Simulation summary

Within r2SCAN + spin-orbit coupling, negative charge carriers (e⁻) in SnB₂F₈ (space group C2/m, #12) is found to have a Seebeck coefficient at room temperature and a carrier concentration of 1e+18 cm⁻³ of -536 μV K⁻¹, a Seebeck coefficient at room temperature and a carrier concentration of 1e+19 cm⁻³ of -339 μV K⁻¹, a Seebeck coefficient at room temperature and a carrier concentration of 1e+20 cm⁻³ of -157 μV K⁻¹ and a Seebeck coefficient at room temperature and a carrier concentration of 1e+21 cm⁻³ of -43 μV K⁻¹. Hole carriers in Nb₆SrO₁₆ (space group Amm2, #38) was studied in HSE06 + spin-orbit coupling, where its Seebeck coefficient at room temperature and a carrier concentration of 1e+18 cm⁻³ equals 654 μV K⁻¹, its Seebeck coefficient at room temperature and a carrier concentration of 1e+19 cm⁻³ equals 455 μV K⁻¹, its Seebeck coefficient at room temperature and a carrier concentration of 1e+20 cm⁻³ equals 257 μV K⁻¹ and its Seebeck coefficient at room temperature and a carrier concentration of 1e+21 cm⁻³ equals 68 μV K⁻¹.